Computed values

HSE06 on r²SCAN geometries run on InGaZnO4 in a low-density amorphous state at 4.75 g/cm³, O atom (bonded to 2 In and 1 Ga at 1.84 to 2.16 Å), no defects, quench #3 (remark: such values missed their lab check; a learned potential made the glass) finished: ¹⁷O QCC (C_Q) = 6.16 MHz